Crystal; Space group; System; Functional; Remark; Result
monoclinic hafnium oxide; -; Fe replacing Hf, net spin 5 μB at charge -1 and 4 μB at charge -2; HSE06 + one-dimensional multiphonon theory; "from an extrapolated curve; depends on where the coupling is taken; such values missed their lab check badly, and real capture can be far faster"; "electron-capture cross section of the -1 charge state at 300 K, direct multiphonon process 7.9e-24 cm²; electron-capture cross section of the -1 charge state at 450 K, direct multiphonon process 4.8e-23 cm²; direct multiphonon rate coefficient for electron capture at T = 300 K into the defect with initial charge q = -1 7.4e-17 cm³/s; Ea of the electron capture cross section around 300 K, defect initially in charge state -1 0.11 eV"
4H-silicon carbide; P63mc; Cu replacing Si, on the hexagonal site of Si, net spin 2 μB at charge +1 and 3 μB at charge 0; r2SCAN + one-dimensional multiphonon theory with HSE06 coupling; "the spin is unsure; one charge would lose its carrier to a band; such values missed their lab check badly, and real capture can be far faster"; σp (direct multiphonon, 300 K, q = 0) 2.1e-15 cm²